{"formula": "CC(O)CO* dissociation to CC(C)O* + O* at the (111) surface of molybdenum", "xc": "rev-vdW-DF2", "remark": "not checked against measurements", "ΔrE for separately adsorbed species [eV]": -0.86}
{"formula": "first transition state in the aqueous cleavage of the Ge-Ge bond of GeH2(OH)-GeH3 (a cluster model of germanium) by HF", "case": "3 further explicit waters, etchant at 1 mol/L, associative path; at this point: Ge-F forms and 4 H transfers", "xc": "ωB97M-V/SMD//B3LYP-D4", "Wiberg index of the scissile Ge–Ge bond to the leaving group": 0.96, "q_IAO(central Ge) [e]": 0.70, "leaving Ge atom charge (IAO) [e]": 0.24, "Wiberg bond index of the forming Ge–F bond": 0.26}
{"formula": "Si(110), with one H on each top Si atom, then modified (added H: 4.8 per nm²)", "case": "recoil ejection of SiH3 from the surface, COM kick to SiH₃ along the outward normal, E_recoil = 4.104 eV, 1 Si-Si bond to slab, group's Si at depth 0.97 Å from topmost atom, A_cell = 1.25 nm², T = 0 K, one run", "xc": "r2SCAN molecular dynamics", "F_restoring on SiH₃ at t = 11.73 fs [eV/Å]": 1.90, "F_restoring on SiH₃ at t = 21.92 fs [eV/Å]": 1.92, "F_restoring on SiH₃ at t = 37.24 fs [eV/Å]": 1.65, "F_restoring on SiH₃ at t = 55.31 fs [eV/Å]": 1.39, "F_restoring on SiH₃ at t = 79.51 fs [eV/Å]": 0.6}
{"formula": "the gas-phase reaction Ta(NtBu)(NEt2)3 + SiH4 → Ta(NtBu)H(NEt2)2 + SiH3(NEt2)", "xc": "transition-state theory on PBE0-D3(BJ)//ωB97M-V", "remark": "not checked against measurements; the saddle lies below the separated products", "log10 of the pseudo-first-order rate coefficient (s⁻¹) at 200 °C under 100 Pa of the co-reactant": -4.7, "log10 of the pseudo-first-order rate coefficient (s⁻¹) at 300 °C under 100 Pa of the co-reactant": -3.7, "log10 of the pseudo-first-order rate coefficient (s⁻¹) at 400 °C under 100 Pa of the co-reactant": -2.9}
{"formula": "amorphous InGaZnO₄ quenched at 270 K/ps", "case": "O atom (bonded to 2 Ga and 1 Zn; 2.84 Å from the defect) at interstitial H (charge -1; as a hydroxyl; nearest metals Ga at 2.6 Å, Zn at 2.6 Å, Ga at 2.7 Å, Zn at 2.7 Å and In at 3.0 Å)", "xc": "HSE06 on r2SCAN geometries", "remark": "such values missed their lab check; a learned potential made the glass; it may ionize in a larger cell; metals trap two of the electrons, and in HSE06 such forms are almost never as stable as charge +1; includes a lasting rearrangement of the glass", "C_Q (e²qQ/h) of ¹⁷O [MHz]": 6.06}
{"formula": "SiO₂ on 4H-SiC(0001) and (000-1)", "case": "Si atom (bonded to 4 C at 1.88 to 1.97 Å; bonded to the added C; 0.7 Å into the 4H-SiC from the interface at the Si face (0001) of 4H-SiC) at interstitial C (charge 0; 1.0 Å into the amorphous SiO2 from the interface at the Si face (0001) of 4H-SiC) in a stack", "xc": "r2SCAN ΔSCF on HSE06 geometries", "remark": "atoms' shifts narrowly missed their lab check; one small model of the interface; a bond of the stack has broken; the frozen core made Si's shifts 12% too large in test molecules", "EB(Si 2p, with defect) − EB(Si 2p, same atom without defect) [eV]": 0.41}
{"formula": "antiparallel bilayer of boron phosphide on WS2 in AbA Ba stacking", "case": "atomic planes listed from the bottom, A/B/C for anions, layers strained to share one in-plane unit cell", "xc": "rev-vdW-DF2", "remark": "not checked against measurements", "VBM relative to the vacuum level above [eV]": -5.300, "conduction band edge Ec relative to the vacuum level on the upper side [eV]": -4.359}
{"formula": "MnP-type NiSi(010) with one surface Si vacancy per cell", "case": "surface cell area 114 Å²", "xc": "LAK + Boltzmann transport", "remark": "the same calculation in r2SCAN missed its lab check on pure metals", "diffusivity of surface scattering, 1 - p (0 if perfectly specular)": 0.679, "surface-scattering contribution to the resistivity–thickness product per surface, thick-film limit, averaged over current directions [μΩ cm nm]": 14.76, "dρ/d(1/t) per surface in the thick-film limit, J ∥ [100] [μΩ cm nm]": 12.70, "dρ/d(1/t) per surface in the thick-film limit, J ∥ [001] [μΩ cm nm]": 16.83, "defect cross-section for diffuse scattering [Å²]": 31.8, "resistivity-thickness product increment from surface defects, per unit areal density (1 nm⁻²), referenced to the clean surface [μΩ cm nm]": 6.92}
{"formula": "wurtzite ZnO with Ge on 4.17% of the cation sites and compensating vacancies on 4.17% of the cation sites", "case": "stress-free, one quasi-random Zn44Ge2O48 cell, single domain", "xc": "DFT (r2SCAN)", "remark": "not checked against measurements", "e33 [C/m²]": 1.24, "e31 [C/m²]": -0.64, "e15 [C/m²]": -0.46, "effective thin-film piezoelectric coefficient e31,f [C/m²]": -1.24}
{"formula": "cubic copper", "sg": "#225", "case": "substitutional Cr on the Cu site at the maximum of the generalized stacking fault energy (GSFE) curve for 1/6[112̄] slip on the (111) plane", "xc": "RPBE on r2SCAN geometries", "remark": "not checked against measurements", "E_seg at the site nearest the fault plane, negative for binding [eV]": -0.020}
{"formula": "an adlayer of CH3C on Al-terminated RuAl(100)", "case": "1.07 nm² cell", "xc": "rev-vdW-DF2", "surface work function at 0.9 adsorbates/nm² [eV]": 3.53, "average Bader charge per adsorbate at a coverage of 0.9 nm⁻² [e]": -1.70, "surface work function at 2.8 adsorbates/nm² [eV]": 3.46, "average Bader charge per adsorbate at a coverage of 2.8 nm⁻² [e]": -1.75, "surface work function at 3.7 adsorbates/nm² [eV]": 3.38, "average Bader charge per adsorbate at a coverage of 3.7 nm⁻² [e]": -1.71}
{"formula": "Al2La", "sg": "Fd-3m", "case": "Al vacancy", "xc": "r2SCAN + dilute-defect thermodynamics", "remark": "not checked against measurements", "effective E_f of the defect in stoichiometric material at low T [eV]": 1.39}
{"formula": "Mg in place of one W atom in the top plane of the W(100) surface", "xc": "BEEF-vdW on rescaled rev-vdW-DF2 geometries", "remark": "the same calculation in rev-vdW-DF2 missed its lab check on pure metals", "reaction energy ΔE for host + Mg(s) → Mg-substituted host + W(s) [eV]": -1.42, "solute segregation energy (zero at the corresponding site 4.6 Å deep, negative where this site is more stable) [eV]": -3.11}
{"formula": "gaseous FeF3", "case": "name: iron trifluoride", "xc": "CCSD(T)//ωB97X-D3(BJ)", "remark": "not checked against measurements", "vertical electron affinity EA_v [eV]": 3.00, "EA_ad [eV]": 3.24, "VDE of the anion [eV]": 3.73}
{"formula": "indium monophosphide", "sg": "#216", "case": "ordered alloy with C substituting for 1 of 8 In atoms, neutral In₇CP₈ supercell, space group F4̄3m", "xc": "DFT (PBEsol)", "lattice constant a_avg expressed for the parent unit cell [angstrom]": 5.705}
{"formula": "V_O near the HfO₂/Si(001) interface", "case": "lower Si(001) face, interface 2 with a-HfO₂, site 5.2 Å into the HfO₂, bonded to 3 Hf", "xc": "hybrid DFT (HSE06)", "remark": "one site in one model", "total spin magnetisation in charge state +1 [μB]": 1, "shortest distance between Hf atoms on opposite sides of the vacancy, charge state +1 [angstrom]": 3.44, "max. Hirshfeld spin per atom (Hf, q = +1) [μB]": 0.29}
{"formula": "e + RhH(PF₃) → PF₃ + RhH+ + 2e (dissociative ionization, gas phase)", "xc": "r2SCAN-D4//ωB97X-D3(BJ)", "remark": "not checked against measurements", "thermodynamic threshold energy at 0 K [eV]": 10.96}
{"formula": "t-phase ZrO₂ (P42/nmc) with 12.5% La (cation-site basis) and 3.12% compensating O vacancies (O-site basis)", "case": "epitaxial constraint: polar phase (111), biaxial strain 0%, orientation of lowest energy for this phase, 1 SQS, Zr₂₈La₄O₆₂", "xc": "r2SCAN+rVV10", "remark": "the tetragonal cell is distorted, and is tetragonal only on average", "Z*(La), mean [e]": 4.24, "Z*(Zr), mean [e]": 5.39, "Z*(O), mean [e]": -2.71}
{"formula": "SiFI₂* on the Ni-terminated δ-Ni₂Si(100) surface (axes b < a < c)", "xc": "r2SCAN+rVV10//rev-vdW-DF2", "remark": "the same calculation in rev-vdW-DF2 missed its lab check; some starts fell apart, so it may be short-lived", "reaction energy of formation from gaseous HF, SiH₄, HI and H₂ [eV]": -5.42}
{"formula": "a 3-layer stack of WS2 in AbA BcB CaC stacking", "case": "sites lettered from the bottom, anions in capitals, doped by two symmetric gates, carriers at 300 K, atoms held fixed", "xc": "rev-vdW-DF2", "remark": "not checked against measurements", "layer-resolved carrier fraction (layer 1 from the bottom, ne = 1×10¹³ cm⁻²)": 0.40, "layer-resolved carrier fraction (layer 2 from the bottom, ne = 1×10¹³ cm⁻²)": 0.42, "layer-resolved carrier fraction (layer 3 from the bottom, ne = 1×10¹³ cm⁻²)": 0.18, "layer-resolved carrier fraction (layer 1 from the bottom, ne = 3×10¹³ cm⁻²)": 0.39, "layer-resolved carrier fraction (layer 2 from the bottom, ne = 3×10¹³ cm⁻²)": 0.38, "layer-resolved carrier fraction (layer 3 from the bottom, ne = 3×10¹³ cm⁻²)": 0.23}
{"formula": "gallium mononitride", "case": "Hg on the Ga site, q = -1, n_def = 1 × 10²⁰ cm⁻³, no scattering by free carriers", "xc": "PBEsol (partly with r2SCAN force constants) + T-matrix and Boltzmann transport", "remark": "the same calculation in r2SCAN missed its lab check on dopants that give free carriers; the defect's scattering is probably a little low; from a small supercell, whose images affect the defect strongly", "300 K lattice thermal conductivity k⊥c [W/m·K]": 89.1, "κL ∥ c at 300 K [W/m·K]": 87.4}
{"formula": "amorphous GeO2", "case": "reaction Ge-O + H2 → Ge-H + H-O of one molecule with one Ge-O bond, at one 1.77 Å bond picked for a low transition state, with the attacked Ge bonded to 4 O, and the leaving O to 2 Ge at an angle of 116° to the bond", "xc": "rev-vdW-DF2 on r2SCAN+rVV10 geometries", "remark": "not checked against measurements; a learned potential made the glass", "encounter complex energy relative to the infinitely separated molecule and glass [eV]": -0.10}
{"formula": "a free-standing (112) film of 8 cation layers cut from tetragonal (P42/nmc) ZrO2", "case": "indexed on a 3.6 × 3.6 × 5.2 Å cell, with 3 H2O taken up on each face per 37 Å² cell", "xc": "LDA on r2SCAN+rVV10 geometries", "remark": "not checked against measurements; it may have no barrier to the lower form; some molecules are loosely bound and turn easily; sensitive to the arrangement of H; only metastable", "magnitude of the vacuum potential step across the slab [eV]": 0.00}
{"formula": "reaction [SnF₂(OH)₂(H₂O)₂] + HF ⇌ [SnF₃(OH)(H₂O)₂] + H₂O in aqueous solution", "xc": "ωB97M-V/SMD//B3LYP-D4 with 12 explicit outer waters", "remark": "not checked against measurements, and ωB97M-V/SMD's mean absolute error on binding constants is 1.8 log units", "log Keq at 25 °C": 3.7, "standard reaction free energy ΔG° at 25 °C [kJ/mol]": -20.9}